Computed values

| Formula | Symmetry | Case | Theory | Remark | Result |
|---|---|---|---|---|---|
| amorphous ternary oxide containing indium and zinc in a mole ratio of 2 to 1 | - | In atom (bonded to 6 O; 2.90 Å from the defect) at interstitial H (charge +1; as a hydroxyl; nearest metals In at 2.6 Å, In at 2.7 Å, In at 2.7 Å, Zn at 2.8 Å and In at 2.9 Å) | HSE06 on r2SCAN geometries | such values missed their lab check, which had only other elements; a learned potential made the glass; includes a lasting rearrangement of the glass | ¹¹⁵In C_Q -88 MHz |
| tetragonal AlTiN2 | I4_1/amd, #141 | point defect Be_N, an ordered alloy | RPBE on r2SCAN geometries | not checked against measurements | dissolution energy of Be with bulk Be and N2 as reference states 5.96 eV |
| zinc-blende indium arsenide | F-43m, #216 | point defect Co_i | r2SCAN+rVV10 | - | closest cobalt–arsenic distance, charge state +2 2.54 Å; closest cobalt–arsenic distance, charge state +1 2.43 Å |
| Mo(C6H6)(CO)2···SiH2Cl2 precursor complex on the gas-phase oxidative-addition pathway to Mo(SiH2Cl)(C6H6)Cl(CO)2 | - | singlet | ωB97X-D3(BJ) | - | length of the Si–Cl bond that is cleaved in the reaction 2.10 Å; Mayer bond index of the Si-Cl bond that the reaction cleaves 1.05; Mo–Si distance (bond formed in the reaction) 2.42 Å; Mo-Si MBO (bond formed on reaction) 0.83; Mo–Cl distance (bond formed in the reaction) 3.73 Å; Mo-Cl MBO (bond formed on reaction) 0.04 |
| near-interface Si dangling bond (back bonds: 2 Si, 1 O) in HfO2 on Si(001) | - | 0.6 Å into the Si from interface 2, the lower (001) face of Si against HfO2, total charge -1, reaction: Si-H + H in a bond of the channel → bare Si + H2 | r2SCAN | one path at one site in one model; the bonds that change differ from those named; an end point may not be fully relaxed; the path dips below its end; the same calculation in HSE06 missed its lab check | energy of the final state relative to the neutral dangling bond alone, H2 in the gas and an electron at the conduction edge of Si 0.19 eV |
| clean Cu(100) surface | - | Cl atom (bonded to B, and to 2 Cu of the surface) of intact adsorbed BCl3, coverage 0.99 per nm² | RPBE ΔSCF on r2SCAN+rVV10 geometries | not checked against measurements | ΔBE(Cl 2p3/2) vs. Cl bonded to B in BCl3(g) (adsorbate-free surface work function Φ added) -2.90 eV |
| cubic SrTiO3 (strontium titanate) | Pm-3m, #221 | (1 1 1) face, cubic perovskite structure, 15.8 Å slab, relaxed in the 1×1 cell, a cut that shares one atomic plane's atoms between the two sides, with O outermost on one side and Sr and O on the other | r2SCAN | in r2SCAN the structure is unstable, or nearly so, even before it's strained; may depend on the slab's thickness; may be a surface state | vacuum-referenced binding energy of the highest occupied state at the O-terminated face 7.35 eV; ionisation energy of the Sr- and O-terminated surface 5.22 eV |
| a single Fe adatom at an A step (with a square microfacet) of Rh(111) | - | - | transition-state theory on r2SCAN+rVV10 with PBEsol's prefactor | this method missed its lab check on barriers; the slab's magnetism may be an artefact | adatom jump rate per path on the terrace at 25 °C 1.3e+09 s⁻¹; adatom jump rate per path on the terrace at 100 °C 6.2e+09 s⁻¹; adatom jump rate per path on the terrace at 250 °C 3.6e+10 s⁻¹; adatom jump rate per path on the terrace at 400 °C 9.6e+10 s⁻¹ |
| freestanding (110)-oriented rutile SnO2 (P42/mnm) film 6 cation layers thick | - | 2×1 cell, bare | one-shot HSE06 on r2SCAN+rVV10 orbitals and geometries | not checked against measurements; the k-mesh can miss a band edge | ionisation energy I (mean of top and bottom faces) 8.65 eV; χ (mean of both faces) 6.25 eV; theoretical bandgap energy (counting any surface states) 2.40 eV |
| monoclinic hafnium oxide | P2_1/c, #14 | nearest-neighbor C_O–S_O pair, charge +1, spin 1/2, on the O site with 3 Hf at a mean 2.08 Å and the O site with 3 Hf at a mean 2.08 Å, about C1 symmetry, nucleus: Hf with 6 O at 2.03 to 2.27 Å, 1 C at 2.25 Å and 1 S at 3.22 Å, 2.25 Å from the atom with the most spin | r2SCAN on HSE06 geometries | - | atomic spin population (Voronoi partitioning) 0.011 electrons |
| bulk MnCl2 | R-3m | etch reaction MnCl2(s) + CH3COOH(g) → MnCl(CH3COO)(g) + HCl(g) | RPBE//r2SCAN+rVV10 | only r2SCAN+rVV10 has a lab check's verdict | overall energy of reaction per atom etched 1.16 eV |
| tetragonal (P42/nmc) ZrO2 with Sc on 6.25% of the cation sites, compensating vacancies on 1.56% of the O sites and uncompensated vacancies on 3.12% of the O sites | - | stress-free, one quasi-random Zr30Sc2O61 cell | LDA | the same calculation in r2SCAN+rVV10 missed its lab check | relative energy with respect to the ferroelectric Pca2_1 phase -16.3 meV per formula unit |
| amorphous Ga-Zn oxide (Ga:Zn = 2:1) | - | O atom (bonded to 2 Ga and 1 Zn; 2.18 Å from the defect) at interstitial H (charge +1; as a hydroxyl; nearest metals Zn at 2.3 Å, Ga at 2.4 Å, Zn at 2.8 Å, Ga at 3.0 Å and Ga at 3.1 Å) | HSE06 on r2SCAN geometries | such values missed their lab check; a learned potential made the glass; the sign means little, as η is near 1 | C_Q(¹⁷O) 4.45 MHz |
| bare Al(111) surface | - | ordered monolayer of the alkyne C14H26 (R-C≡CH → RCC* + ½ H2, R = dodecyl), 4.84 molecules per nm², 1 per cell | optB88-vdW on rev-vdW-DF2 geometries | not checked against measurements; a thicker slab binds a little more weakly | SAM formation energy per molecule vs the unfunctionalized surface and gas-phase precursor (negative if exothermic) -1.88 eV |
| amorphous ternary oxide containing indium and gallium in a mole ratio of 1 to 5 | - | Ga atom (bonded to 4 O at 1.78 to 1.95 Å), defect-free, quenched sample 6 | LAK on r2SCAN geometries | such values missed their lab check; a learned potential made the glass | nuclear quadrupole coupling constant C_Q of ⁷¹Ga 21.4 MHz |
| C | Fd-3m | Be on C's site next to S on C's site, charge -1, spin 1/2, about Cs symmetry, nucleus: S with 3 C at 1.70 to 1.78 Å and 1 Be at 1.76 Å, part of the defect and with the most spin | r2SCAN on HSE06 geometries | - | ³³S nuclear quadrupole coupling constant 25.0 MHz; atomic spin population (Voronoi partitioning) 0.256 electrons |
| amorphous ternary oxide containing gallium and zinc in a mole ratio of 5 to 1 | - | Ga atom (bonded to 4 O; 2.59 Å from the defect) at an O vacancy (charge +2; the missing O was bonded to 3 Ga; nearest metals Ga at 1.8 Å, Ga at 2.4 Å, Ga at 2.6 Å, Ga at 2.9 Å and Ga at 3.3 Å) | r2SCAN | not checked against measurements; a learned potential made the glass; includes a lasting rearrangement of the glass; without the cell's charged background, about 0.2 eV higher per unit of positive charge; with the core hole its sign may differ | initial-state gallium 1s core-electron binding energy minus its mean value in the film without defects 0.39 eV; initial-state Ga 1s core-level shift (CLS) from the same atom's binding energy in the pristine structure 0.04 eV |
| β-gallium oxide | C2/m, #12 | nearest-neighbor Fe_Ga–Mg_Ga pair, charge 0, spin 2, on the Ga site with 6 O at a mean 2.00 Å and the Ga site with 6 O at a mean 2.00 Å, about C1 symmetry, nucleus: Fe with 6 O at 1.79 to 2.10 Å, part of the defect and with the most spin | HSE06 | - | atomic spin population (Voronoi partitioning) 3.631 electrons; N_s↑ − N_s↓ in the atom's PAW sphere 0.016 electrons; local p-channel spin population (PAW-sphere projection) 0.024 electrons; integrated d spin density inside the atomic PAW sphere 3.564 electrons |
| TS2 structure for aqueous-phase Si–Ge scission of SiF3-Ge(SiH3)3 (a molecular model of SiGe) by the HF2⁻ anion | - | 3 further explicit waters, etchant at 1 mol/L, associative path; at this point: Si-F forms and H transfer | B3LYP-D4/C-PCM | - | length of the Si–Ge bond to the leaving group 2.423 Å; imaginary frequency magnitude 98 1/cm; bond-forming Si–F distance 2.435 Å; angle θ between the incipient bond and the bond to the leaving group (LG) 83 degrees |
| Ge vacancy near the interface of pseudomorphic Si0.5Ge0.5 on Si(001) | - | 7.7 Å into the Si0.5Ge0.5 from interface 1, at a site bonded to 3 Ge + 1 Si | HSE06 | one site in one model; this method missed its lab check | isotropic 29Si hyperfine parameter at the most spin-polarized atom in charge state -1 -447.7 MHz |
| the aqueous cleavage of the Zn-O bond of Zn(OH)(H2O)2-OZn(OH)(H2O)2 (a cluster model of an oxide of In, Ga, Zn or Sn, such as IGZO or ITO) by two HF | - | 3 further explicit waters, etchant at 1 mol/L, its parts already together, a path on which the metal first binds the new group | r2SCAN-D4/SMD//B3LYP-D4 | this method missed its lab check; the metal has fewer neighbors than in many solids, so may react far more easily than its film; the metal may hold too few waters; ωB97M-V's barriers on metals are below measured ones; forms with a further bridge, which can be much lower, were left out | Gibbs free energy barrier at 25 °C (largest rise from the reactants or any preceding minimum) 37.6 kJ/mol; log10 of the pseudo-first-order Eyring rate constant per bond in s⁻¹ at 25 °C and 1 mol/L preassociated etchant 6.2 |
| ferroelectric o-phase (Pca21) HfO2 (001) layer between two grounded W (110) contacts | - | 8 cation planes thick, bcc W strained to fit the film, abrupt single-domain model, polarization counted from cubic fluorite, with 1/2 N added for each outermost cation at its top interface, polarized toward the top interface | TASK on r2SCAN+rVV10 geometries | the same calculation in HSE06 missed its lab check | electron Schottky barrier height with polarization pointing away from the interface 2.26 eV; Φ_n (P pointing toward the interface) 2.45 eV; φ_Bp at the interface where P points from the electrode into the film 3.59 eV; hole Schottky barrier height with polarization pointing toward the interface 3.40 eV |
| SiO2 on InGaZnO4 (both amorphous, model 2) | - | O atom (bonded to 1 H at 0.97 Å, 1 Ga at 1.98 Å, 1 Zn at 2.22 Å and 1 In at 2.24 Å; bonded to the added H; 3.1 Å into the amorphous InGaZnO4 from the interface) at Mg on Ga's site with added H (charge 0; 3.3 Å into the amorphous InGaZnO4 from the interface) in a stack | PBEsol ΔSCF on HSE06 geometries | atoms' shifts narrowly missed their lab check; one small model of the interface | change in the same atom's O 1s binding energy on introducing the defect 1.90 eV; contribution of initial-state effects to the oxygen 1s XPS shift compared with the same atom without the defect 1.35 eV; final-state (screening) contribution to the O 1s binding energy shift relative to the same atom in the defect-free structure 0.55 eV |
| reaction chd* → cyclo[CH2CHCHCHCHCH]* + H* on Ru(0001) precovered with 1.9 (Cp) per nm² | - | 1.59 nm² cell, chd: 1,3-cyclohexadiene | harmonic transition-state theory on rev-vdW-DF2 | this method missed its lab check on clean surfaces' barriers; any barrier to entering the layer is left out; may be too fast, as any rise to the separated fragments isn't counted | decadic logarithm of the reactive sticking coefficient at 300 °C in the absence of blocking by the layer 0.0 |
| orthorhombic TiSi (titanium monosilicide) | Pnma, #62 | added W atom, having taken the site of one Si, which it pushed off | r2SCAN | - | Bader charge on W -0.49 e; local magnetic moment on W 0 μ_B; V_rel 25.6 Å³; closest W-Si contact 2.36 Å; closest W-Ti contact 2.52 Å |
| clean Mo(110) surface | - | band of the rock of CH3 bonded to N (the highest in wavenumber of 4 such; one mode per cell) at the reacting site before the step NMe2* → NMe* + CH3* (earlier: NMe2 is adsorbed alone), 1.1 nm² cell | r2SCAN+rVV10 | not checked against measurements | IR band intensity per simulation cell (electric field along the surface normal) 5.9 km/mol |
| Os2Al3 | I4/mmm | free-standing 1.27 nm thick (101) film, 21 atomic layers, both faces Al-terminated and cut 0.59 Å above the next Al layer | PBEsol on rescaled r2SCAN geometries | functionals differ widely on its moments | electronic density of states at the Fermi energy, N(E_F) 0.539 states/(eV atom) |
| SiCl4 on the PF3-modified CoSi2(111) slab (silicon termination, initial PF3 surface density 1.8 per nm²) | - | 1.12 nm² cell | rev-vdW-DF2 | - | longest Cl-Si bond length in the adsorbate 2.04 Å |
| 4H-SiC | P63mc | P on C's site next to interstitial C, on the quasi-cubic site of C, net spin 0 μB at charge +3 and 1 μB at charge +2, in a metastable form at charge +3 | DD-r2SCAN | it has rearranged away from the named sites; the pair isn't bound at some charges | mass-weighted atomic displacement between the relaxed +3 and +2 charge states 3.89 amu^½ Å; largest single-atom relaxation between charge states +3 and +2 0.83 Å |
| a Ga dangling bond (backed by three N) with added O near the interface of Si3N4 on the polar faces of GaN | - | 0.6 Å into the GaN from interface 1, the Ga face, (0001), of GaN against Si3N4 | r2SCAN | one site in one model; the defect moves or rebonds away from this site; the site was built around H, so may be tight; a lower structure may be missing; the passivant also bonds to other atoms; not checked against measurements | E_b(O) at constant q = -1 (vs. free O atom, E_b > 0 means bound) 7.33 eV; binding energy relative to an isolated O atom with the Fermi level at the conduction band minimum of GaN (positive = bound) 7.33 eV |
| amorphous 1:3:6 indium-gallium-zinc oxide | - | Zn atom (bonded to 4 O; 3.47 Å from the defect) at an O vacancy holding one H (charge -1; as H on metal; the missing O was bonded to 1 Ga and 3 Zn; nearest metals Zn at 1.5 Å, Ga at 1.7 Å, Zn at 2.0 Å, Zn at 2.3 Å and Ga at 3.4 Å) | r2SCAN | such values missed their lab check; a learned potential made the glass; metals trap two of the electrons, and in HSE06 such forms are almost never as stable as charge +1 | ⁶⁷Zn NMR quadrupolar coupling parameter C_Q 16.0 MHz; asymmetry η_Q of the quadrupole coupling tensor 0.59 |
| β-Si3N4(0001) with 6.0 NH2 and 6.0 NH per nm² | - | band of the rock of NH2 bonded to Hf (one mode per cell) at the reacting site after the step N-Hf(NH2)(NEtMe)2* + NH3 → N-Hf(NH2)2(NEtMe)* + HNEtMe (earlier: Hf(NEtMe)4 binds at N-H and loses NEtMe as HNEtMe, then NH3 replaces the grafted group's NEtMe with NH2, releasing HNEtMe), 1.5 nm² cell | PBEsol | such values missed their lab check in r2SCAN+rVV10; the product may have lower forms; less sure, as it couples to atoms that were held | vibrational frequency in the harmonic approximation 494 1/cm |